Calculated properties

| crystal | system | method | remark | infrared intensity per cell for polarization perpendicular to the surface [km/mol] |
|---|---|---|---|---|
| α-cristobalite SiO2(101) with 4.9 single silanols per nm² | band of the Si-O stretch of OH bonded to Si (mixed with the symmetric N-C stretch of CH3 bonded to N; the higher in wavenumber of 2 such; one mode per cell) at the reacting site before the step O-Mo(NMe2)3* → O-MoH(NMe2)2* + MeN=CH2 (earlier: Mo(NMe2)4 binds at O-H and loses NMe2 as HNMe2), 1.6 nm² cell | PBEsol | not checked against measurements | 68 |